Compound & Space group & System & Method & Remark & Result \\
\hline
InBiOS$_{2}$ & P4/nmm & - & DFT (LDA) & - & hole mass (harmonic mean over directions) 0.775 m_e \\
Pd$_{2}$PtCo & Pmmm & - & DFT-HSE06 & - & lowest optical phonon at the zone centre (negative if imaginary) 93.42 cm⁻¹ \\
GeI$_{3}$ & R$\bar{3}$ & +1.5% biaxial strain in the (10-10) plane & HSE06+D3 & - & volume 48 Å³/atom \\
Zn2GaPN4 & I-4 & - & DFT-PBEsol & - & elastic Debye temperature 651.4 K \\
H$_{5}$NCl$_{2}$ & Imm2 & +1.8% shear strain between [010] and [001] & HSE06+D3 & - & calculated band gap 6.8 eV \\
Nb8CuNi3Ga12 & R-3m & - & PET-OMat-S (machine-learned potential) & - & volume 15 Å³/atom \\
OsRbF$_{6}$ & R$\bar{3}$m & - & PBEsol0 & - & volume 16 Å³/atom \\
Xe & P63/mmc & at 4 GPa & rev-vdW-DF2 & - & hole mass (harmonic mean over directions) 0.875 m_e \\
MnIr4Ge6 & I-42m & - & DFT-r2SCAN & not the ground state & calculated band gap 0.0 eV \\
RuNiPt$_{6}$Rh$_{4}$ & P$\bar{1}$ & on the lattice of Rh4Co6NiRu & DFT-PBEsol & - & mean distance to the nearest neighbour 2.494 Å; mean distance from the Pt site to its 12 nearest neighbours 2.582 Å \\
GaAl$_{5}$PN$_{2}$Sb$_{3}$ & Cm & - & DFT-r2SCAN & - & mean distance from the N site to its 4 nearest neighbours 2.073 Å \\
ordered AlSb$_{0.5}$As$_{0.5}$ & R$\bar{3}$m & - & SOGGA & - & energy of formation 0.1 eV/atom \\